Simulation summary

DD-RSH-CAM, with the vacuum from r²SCAN+rVV10 predicts that a (110)-oriented surface of ZrPtGe [F-43m] has an IP (DD-RSH-CAM) of 4.44 eV and a DD-RSH-CAM electron affinity of 3.05 eV.